{"formula": "ordered MgSn0.5Si0.5N2", "sg": "I-4", "case": "neutral Sn on the Si site (Sn_Si), 32-atom host supercell, chemical potentials taken from the elemental phases", "xc": "GGA-PBEsol", "formation enthalpy [eV]": 3.8}
{"formula": "germanium monotelluride (GeTe)", "case": "two-dimensional structure", "xc": "GGA-PBEsol", "a-axis lattice constant [Å]": 4.168, "b-axis lattice constant [Å]": 4.215, "z_max − z_min of the atomic positions [Å]": 3.037}
{"formula": "WSSe", "sg": "P-3m1", "case": "two-dimensional structure, layer number N = 1", "xc": "WC", "remark": "doubtful", "ionization potential (IP) [eV]": 5.1}
{"formula": "Ge3C", "sg": "P-6m2", "xc": "MACE-MPA-0 (machine-learned potential)", "atomic volume [Å³ per atom]": 18}